Computed values

- Sn₂Mn₆CN in C2/m, No. 12: BEEF-vdW (remark: doubtful: it includes the strain energy of another functional's geometry) ΔH_mix relative to Mn₃SnN (Cmcm) and Mn₃SnC (Cmcm) 0.850 meV atom⁻¹